| Crystal | Space group | Case | Theory | Remark | Result |
|---|---|---|---|---|---|
| rhombohedral Ba3W2O9 | R-3m, #166 | hole-type charge carriers | HSE06 + SOC | - | Seebeck coefficient S at room temperature and doping concentration 1e+18 cm⁻³ 778 μV/K; Seebeck coefficient S at room temperature and doping concentration 1e+19 cm⁻³ 580 μV/K; Seebeck coefficient S at room temperature and doping concentration 1e+20 cm⁻³ 382 μV/K; Seebeck coefficient S at room temperature and doping concentration 1e+21 cm⁻³ 187 μV/K |
| rock-salt YBi | Fm-3m | electrons | HSE06 + SOC | - | Seebeck coefficient S at room temperature and doping concentration 1e+18 cm⁻³ -7 μV/K; Seebeck coefficient S at room temperature and doping concentration 1e+19 cm⁻³ -7 μV/K; Seebeck coefficient S at room temperature and doping concentration 1e+20 cm⁻³ -7 μV/K; Seebeck coefficient S at room temperature and doping concentration 1e+21 cm⁻³ -8 μV/K |
| Tl2TeBr6 | P4/mnc | electrons | r²SCAN + SOC | - | Seebeck coefficient S at room temperature and doping concentration 1e+18 cm⁻³ -498 μV/K; Seebeck coefficient S at room temperature and doping concentration 1e+19 cm⁻³ -304 μV/K; Seebeck coefficient S at room temperature and doping concentration 1e+20 cm⁻³ -137 μV/K; Seebeck coefficient S at room temperature and doping concentration 1e+21 cm⁻³ -50 μV/K |
| Sr2Cu2ZnO2S2 | I4/mmm | holes | HSE06 + SOC | - | Seebeck coefficient S at room temperature and doping concentration 1e+18 cm⁻³ 524 μV/K; Seebeck coefficient S at room temperature and doping concentration 1e+19 cm⁻³ 326 μV/K; Seebeck coefficient S at room temperature and doping concentration 1e+20 cm⁻³ 138 μV/K; Seebeck coefficient S at room temperature and doping concentration 1e+21 cm⁻³ 67 μV/K |
| tetragonal ordered CuIn0.5Ga0.5Te2 | I-4, #82 | hole-type charge carriers | r²SCAN + SOC | The undoped crystal's own electrons and holes change the coefficient by 10 μV/K or more up to 10¹⁸ per cm³ at 600 K and up to 10¹⁹ at 900 K, and the second set's often at heavier doping and lower temperature too. Those values, of which some even have their sign reversed, hang on the gap, and on giving electrons and holes the same relaxation time. r2SCAN usually makes a gap too narrow. HSE06 gives these bands a gap of 1.00 eV | Seebeck coefficient S at room temperature and doping concentration 1e+18 cm⁻³ 439 μV/K; Seebeck coefficient S at room temperature and doping concentration 1e+19 cm⁻³ 248 μV/K; Seebeck coefficient S at room temperature and doping concentration 1e+20 cm⁻³ 93 μV/K; Seebeck coefficient S at room temperature and doping concentration 1e+21 cm⁻³ 34 μV/K |
| monoclinic titanium trisulfide | P2_1/m, #11 | free carriers (electrons) | r²SCAN + SOC | The undoped crystal's own electrons and holes change the coefficient by 10 μV/K or more up to 10¹⁹ per cm³ at 600 K and up to 10¹⁹ at 900 K, and the second set's often at heavier doping and lower temperature too. Those values, of which some even have their sign reversed, hang on the gap, and on giving electrons and holes the same relaxation time. r2SCAN usually makes a gap too narrow. HSE06 gives these bands a gap of 1.08 eV | Seebeck coefficient S at room temperature and doping concentration 1e+18 cm⁻³ -518 μV/K; Seebeck coefficient S at room temperature and doping concentration 1e+19 cm⁻³ -322 μV/K; Seebeck coefficient S at room temperature and doping concentration 1e+20 cm⁻³ -143 μV/K; Seebeck coefficient S at room temperature and doping concentration 1e+21 cm⁻³ -39 μV/K |
| AgP3Se6 | C2 | electrons | HSE06 + SOC | - | Seebeck coefficient S at room temperature and doping concentration 1e+18 cm⁻³ -465 μV/K; Seebeck coefficient S at room temperature and doping concentration 1e+19 cm⁻³ -275 μV/K; Seebeck coefficient S at room temperature and doping concentration 1e+20 cm⁻³ -124 μV/K; Seebeck coefficient S at room temperature and doping concentration 1e+21 cm⁻³ -44 μV/K |
| monoclinic CaNb2O3(PO4)2 | C2/c, #15 | free carriers (electrons) | HSE06 + SOC | - | Seebeck coefficient S at room temperature and doping concentration 1e+18 cm⁻³ -670 μV/K; Seebeck coefficient S at room temperature and doping concentration 1e+19 cm⁻³ -472 μV/K; Seebeck coefficient S at room temperature and doping concentration 1e+20 cm⁻³ -275 μV/K; Seebeck coefficient S at room temperature and doping concentration 1e+21 cm⁻³ -90 μV/K |
| tetragonal ordered Mg0.75Cd0.125Zn0.125O | P4/mmm, #123 | free carriers (electrons) | HSE06 + SOC | - | Seebeck coefficient S at room temperature and doping concentration 1e+18 cm⁻³ -338 μV/K; Seebeck coefficient S at room temperature and doping concentration 1e+19 cm⁻³ -155 μV/K; Seebeck coefficient S at room temperature and doping concentration 1e+20 cm⁻³ -43 μV/K |
| hexagonal AgBiSeS | P6_3mc, #186 | free carriers (electrons) | HSE06 + SOC | - | Seebeck coefficient S at room temperature and doping concentration 1e+18 cm⁻³ -346 μV/K; Seebeck coefficient S at room temperature and doping concentration 1e+19 cm⁻³ -163 μV/K; Seebeck coefficient S at room temperature and doping concentration 1e+20 cm⁻³ -60 μV/K |
| monoclinic GeP | C2/m | electrons | r²SCAN + SOC | The undoped crystal's own electrons and holes change the coefficient by 10 μV/K or more up to 10¹⁹ per cm³ at 900 K, and the second set's often at heavier doping and lower temperature too. Those values hang on the gap, and on giving electrons and holes the same relaxation time. r2SCAN usually makes a gap too narrow. HSE06 gives these bands a gap of 1.10 eV | Seebeck coefficient S at room temperature and doping concentration 1e+18 cm⁻³ -484 μV/K; Seebeck coefficient S at room temperature and doping concentration 1e+19 cm⁻³ -293 μV/K; Seebeck coefficient S at room temperature and doping concentration 1e+20 cm⁻³ -144 μV/K; Seebeck coefficient S at room temperature and doping concentration 1e+21 cm⁻³ -63 μV/K |
| Ba3CaTa2O9 | P-3m1 | holes | HSE06 + SOC | - | Seebeck coefficient S at room temperature and doping concentration 1e+18 cm⁻³ 748 μV/K; Seebeck coefficient S at room temperature and doping concentration 1e+19 cm⁻³ 550 μV/K; Seebeck coefficient S at room temperature and doping concentration 1e+20 cm⁻³ 353 μV/K; Seebeck coefficient S at room temperature and doping concentration 1e+21 cm⁻³ 165 μV/K |
| cubic Pb3SnTe4 | Pm-3m, #221 | hole-type charge carriers | HSE06 + SOC | - | Seebeck coefficient S at room temperature and doping concentration 1e+18 cm⁻³ 13 μV/K; Seebeck coefficient S at room temperature and doping concentration 1e+19 cm⁻³ 41 μV/K; Seebeck coefficient S at room temperature and doping concentration 1e+20 cm⁻³ 46 μV/K; Seebeck coefficient S at room temperature and doping concentration 1e+21 cm⁻³ 42 μV/K |
| rhombohedral arsenic triselenide | R-3m, #166 | hole-type charge carriers | HSE06 + SOC | - | Seebeck coefficient S at room temperature and doping concentration 1e+18 cm⁻³ 558 μV/K; Seebeck coefficient S at room temperature and doping concentration 1e+19 cm⁻³ 361 μV/K; Seebeck coefficient S at room temperature and doping concentration 1e+20 cm⁻³ 177 μV/K; Seebeck coefficient S at room temperature and doping concentration 1e+21 cm⁻³ 52 μV/K |
| orthorhombic ordered Ga0.2Al0.8P | Imm2, #44 | free carriers (electrons) | r²SCAN + SOC | - | Seebeck coefficient S at room temperature and doping concentration 1e+18 cm⁻³ -466 μV/K; Seebeck coefficient S at room temperature and doping concentration 1e+19 cm⁻³ -271 μV/K; Seebeck coefficient S at room temperature and doping concentration 1e+20 cm⁻³ -104 μV/K; Seebeck coefficient S at room temperature and doping concentration 1e+21 cm⁻³ -32 μV/K |
| orthorhombic La4O4Se2S | Amm2, #38 | free carriers (electrons) | r²SCAN + SOC | - | Seebeck coefficient S at room temperature and doping concentration 1e+18 cm⁻³ -482 μV/K; Seebeck coefficient S at room temperature and doping concentration 1e+19 cm⁻³ -289 μV/K; Seebeck coefficient S at room temperature and doping concentration 1e+20 cm⁻³ -131 μV/K; Seebeck coefficient S at room temperature and doping concentration 1e+21 cm⁻³ -41 μV/K |
| rhombohedral Rb3Sc(OH)6 | R-3c, #167 | hole-type charge carriers | r²SCAN + SOC | The holes are so heavy that they may hop rather than move in bands, which the calculation assumes | Seebeck coefficient S at room temperature and doping concentration 1e+18 cm⁻³ 792 μV/K; Seebeck coefficient S at room temperature and doping concentration 1e+19 cm⁻³ 594 μV/K; Seebeck coefficient S at room temperature and doping concentration 1e+20 cm⁻³ 396 μV/K; Seebeck coefficient S at room temperature and doping concentration 1e+21 cm⁻³ 200 μV/K |
| monoclinic Cd3Te2Se | Cc, #9 | free carriers (electrons) | r²SCAN + SOC | - | Seebeck coefficient S at room temperature and doping concentration 1e+18 cm⁻³ -194 μV/K; Seebeck coefficient S at room temperature and doping concentration 1e+19 cm⁻³ -63 μV/K |
| hexagonal LiTcO4·3H2O | P6_3mc, #186 | free carriers (electrons) | HSE06 + SOC | The electrons are so heavy that they may hop rather than move in bands, which the calculation assumes | Seebeck coefficient S at room temperature and doping concentration 1e+18 cm⁻³ -890 μV/K; Seebeck coefficient S at room temperature and doping concentration 1e+19 cm⁻³ -691 μV/K; Seebeck coefficient S at room temperature and doping concentration 1e+20 cm⁻³ -493 μV/K; Seebeck coefficient S at room temperature and doping concentration 1e+21 cm⁻³ -293 μV/K |
| AgSc(CO3)2 | C2/c | electrons | r²SCAN + SOC | - | Seebeck coefficient S at room temperature and doping concentration 1e+18 cm⁻³ -641 μV/K; Seebeck coefficient S at room temperature and doping concentration 1e+19 cm⁻³ -444 μV/K; Seebeck coefficient S at room temperature and doping concentration 1e+20 cm⁻³ -258 μV/K; Seebeck coefficient S at room temperature and doping concentration 1e+21 cm⁻³ -110 μV/K |
| Ca2CuZn2P3 | P63/mmc | holes | r²SCAN + SOC | The undoped crystal's own electrons and holes change the coefficient by 10 μV/K or more up to 10¹⁹ per cm³ at 600 K and up to 10¹⁹ at 900 K, and the second set's often at heavier doping and lower temperature too. Those values hang on the gap, and on giving electrons and holes the same relaxation time. r2SCAN usually makes a gap too narrow. HSE06 gives these bands a gap of 0.88 eV | Seebeck coefficient S at room temperature and doping concentration 1e+18 cm⁻³ 449 μV/K; Seebeck coefficient S at room temperature and doping concentration 1e+19 cm⁻³ 260 μV/K; Seebeck coefficient S at room temperature and doping concentration 1e+20 cm⁻³ 104 μV/K |
| orthorhombic BaThBr6 | Pmma, #51 | hole-type charge carriers | HSE06 + SOC | - | Seebeck coefficient S at room temperature and doping concentration 1e+18 cm⁻³ 584 μV/K; Seebeck coefficient S at room temperature and doping concentration 1e+19 cm⁻³ 387 μV/K; Seebeck coefficient S at room temperature and doping concentration 1e+20 cm⁻³ 202 μV/K; Seebeck coefficient S at room temperature and doping concentration 1e+21 cm⁻³ 67 μV/K |
| monoclinic AgPb2Br5 | C2/c, #15 | free carriers (electrons) | r²SCAN + SOC | - | Seebeck coefficient S at room temperature and doping concentration 1e+18 cm⁻³ -645 μV/K; Seebeck coefficient S at room temperature and doping concentration 1e+19 cm⁻³ -446 μV/K; Seebeck coefficient S at room temperature and doping concentration 1e+20 cm⁻³ -249 μV/K; Seebeck coefficient S at room temperature and doping concentration 1e+21 cm⁻³ -69 μV/K |
| LaAsP4 | P21/m | holes | HSE06 + SOC | - | Seebeck coefficient S at room temperature and doping concentration 1e+18 cm⁻³ 556 μV/K; Seebeck coefficient S at room temperature and doping concentration 1e+19 cm⁻³ 362 μV/K; Seebeck coefficient S at room temperature and doping concentration 1e+20 cm⁻³ 196 μV/K; Seebeck coefficient S at room temperature and doping concentration 1e+21 cm⁻³ 63 μV/K |
| orthorhombic magnesium heptaboride | Imma, #74 | free carriers (electrons) | r²SCAN + SOC | - | Seebeck coefficient S at room temperature and doping concentration 1e+18 cm⁻³ -588 μV/K; Seebeck coefficient S at room temperature and doping concentration 1e+19 cm⁻³ -390 μV/K; Seebeck coefficient S at room temperature and doping concentration 1e+20 cm⁻³ -196 μV/K; Seebeck coefficient S at room temperature and doping concentration 1e+21 cm⁻³ -39 μV/K |
| triclinic aluminum vanadate | P-1, #2 | free carriers (electrons) | HSE06 + SOC | The electrons are so heavy that they may hop rather than move in bands, which the calculation assumes | Seebeck coefficient S at room temperature and doping concentration 1e+18 cm⁻³ -799 μV/K; Seebeck coefficient S at room temperature and doping concentration 1e+19 cm⁻³ -601 μV/K; Seebeck coefficient S at room temperature and doping concentration 1e+20 cm⁻³ -402 μV/K; Seebeck coefficient S at room temperature and doping concentration 1e+21 cm⁻³ -206 μV/K |
| In3(BF4)F2 | Cmcm | holes | HSE06 + SOC | - | Seebeck coefficient S at room temperature and doping concentration 1e+18 cm⁻³ 565 μV/K; Seebeck coefficient S at room temperature and doping concentration 1e+19 cm⁻³ 367 μV/K; Seebeck coefficient S at room temperature and doping concentration 1e+20 cm⁻³ 176 μV/K; Seebeck coefficient S at room temperature and doping concentration 1e+21 cm⁻³ 40 μV/K |
| orthorhombic AgInHfS4 | Imma, #74 | free carriers (electrons) | r²SCAN + SOC | The undoped crystal's own electrons and holes change the coefficient by 10 μV/K or more up to 10¹⁸ per cm³ at 900 K, and the second set's often at heavier doping and lower temperature too. Those values hang on the gap, and on giving electrons and holes the same relaxation time. r2SCAN usually makes a gap too narrow. HSE06 gives these bands a gap of 1.55 eV | Seebeck coefficient S at room temperature and doping concentration 1e+18 cm⁻³ -370 μV/K; Seebeck coefficient S at room temperature and doping concentration 1e+19 cm⁻³ -184 μV/K; Seebeck coefficient S at room temperature and doping concentration 1e+20 cm⁻³ -60 μV/K; Seebeck coefficient S at room temperature and doping concentration 1e+21 cm⁻³ -43 μV/K |
| SnB2O3F2 | P31m | electrons | HSE06 + SOC | - | Seebeck coefficient S at room temperature and doping concentration 1e+18 cm⁻³ -611 μV/K; Seebeck coefficient S at room temperature and doping concentration 1e+19 cm⁻³ -414 μV/K; Seebeck coefficient S at room temperature and doping concentration 1e+20 cm⁻³ -223 μV/K; Seebeck coefficient S at room temperature and doping concentration 1e+21 cm⁻³ -77 μV/K |
| tetragonal AgZn2AlSe4 | I-42m, #121 | hole-type charge carriers | HSE06 + SOC | - | Seebeck coefficient S at room temperature and doping concentration 1e+18 cm⁻³ 496 μV/K; Seebeck coefficient S at room temperature and doping concentration 1e+19 cm⁻³ 306 μV/K; Seebeck coefficient S at room temperature and doping concentration 1e+20 cm⁻³ 155 μV/K; Seebeck coefficient S at room temperature and doping concentration 1e+21 cm⁻³ 63 μV/K |
| cubic silicon dicarbodiimide | Pn-3m, #224 | hole-type charge carriers | HSE06 + SOC | - | Seebeck coefficient S at room temperature and doping concentration 1e+18 cm⁻³ 717 μV/K; Seebeck coefficient S at room temperature and doping concentration 1e+19 cm⁻³ 519 μV/K; Seebeck coefficient S at room temperature and doping concentration 1e+20 cm⁻³ 321 μV/K; Seebeck coefficient S at room temperature and doping concentration 1e+21 cm⁻³ 126 μV/K |
| monoclinic Ca3AlN3 | P2_1/c, #14 | free carriers (electrons) | HSE06 + SOC | - | Seebeck coefficient S at room temperature and doping concentration 1e+18 cm⁻³ -359 μV/K; Seebeck coefficient S at room temperature and doping concentration 1e+19 cm⁻³ -177 μV/K; Seebeck coefficient S at room temperature and doping concentration 1e+20 cm⁻³ -45 μV/K; Seebeck coefficient S at room temperature and doping concentration 1e+21 cm⁻³ -54 μV/K |